DFT results

1. Os₄K₃O₁₂ (No. 123): r²SCAN formation energy -1.35 eV/atom
2. Be₂CaB₂O₆ (No. 1): AFQMC on cohesion (against r2SCAN) AFQMC correction to E_coh -0.10 eV/atom